First-principles data

* InVF4 [C2/c]: r2SCAN+U electrons per atom (filled shells, In 5s) 1.7, band centre from the valence band top (filled shells, In 5s) -2.03 eV, electrons per atom (filled shells, In 5p) 0.6, band centre from the valence band top (filled shells, In 5p) -4.33 eV, electrons per atom (filled shells, V 3d) 2.9, band centre from the valence band top (filled shells, V 3d) -3.05 eV